{"formula": "amorphous Sc2O3 on Si", "xc": "r2SCAN", "remark": "a learned potential made the glass; this method failed its lab check", "density ρ of the insulating film [g/cc]": 3.718, "high-frequency dielectric constant of the insulator": 4.258}
{"formula": "MgGa2SnAs4", "sg": "I-42m, tetragonal", "case": "chromium dopant on a tin site", "xc": "HSE06", "trap level E_t − E_v (-1/0) [eV]": 0.32, "trap depth E_c − E_t (-1/0) [eV]": 0.84}
{"formula": "CaAu2In3", "sg": "Pmc21, orthorhombic", "xc": "r2SCAN", "elastic stiffness constant C66 [GPa]": 8.8}
{"formula": "Bi3AsTe6", "sg": "R3m, rhombohedral", "case": "free carriers (electrons)", "xc": "HSE06 with spin–orbit coupling", "maximum power factor per unit relaxation time (PF/τ) for Seebeck magnitudes ≥ 100 μV/K at 300 K [×10¹⁰ W/(m K² s)]": 2.0, "maximum power factor per unit relaxation time (PF/τ) for Seebeck magnitudes ≥ 100 μV/K at 900 K [×10¹⁰ W/(m K² s)]": 13}